First-principles data

## (H3O)Ge2H2Br in P3m1
r²SCAN+rVV10 results
computed bandgap energy: 1.07 eV